DFT results

An O atom (of a hydroxyl; neighbours Zn at 2.01 Å (which has 4 O), Zn at 2.03 Å (4 O), In at 2.19 Å (6 O); H at 1.004 Å; 1.0 Å from the defect) at interstitial H (charge +1; as a hydroxyl; nearest metals Zn at 2.4 Å, Zn at 2.4 Å, In at 2.6 Å, Zn at 2.7 Å and In at 2.9 Å) in amorphous InGaZnO₄ cooled from the melt at 3 K/ps (1 eV broadening, energy scale calibrated to ZnO's measured peak) was studied in r²SCAN with a full core hole (remark: not checked against measurements; a learned potential made the glass), where its σ_abs at the only O K-edge peak equals 1.61 Mb.
Within LAK with a full core hole on r²SCAN geometries, an O atom (neighbours Ga at 1.87 Å (which has 4 O), In at 2.22 Å (5 O), In at 2.22 Å (5 O), In at 2.23 Å (6 O)) in amorphous In-Ga-Zn oxide (In:Ga:Zn = 2:1:3) (defect-free, quenched sample 3, 1 eV broadening, energy scale calibrated to ZnO's measured peak) (remark: not checked against measurements; a learned potential made the glass) is found to have a X-ray absorption cross-section σ at O K-edge peak 1 of 4 of 0.95 Mb, an O K-edge XANES peak height (absolute cross section, 2nd of 4 peaks) of 0.88 Mb, an O K-edge NEXAFS cross section at the 3rd of 4 maxima of 0.67 Mb and a σ_abs at the 4th of 4 O K-edge maxima of 0.36 Mb.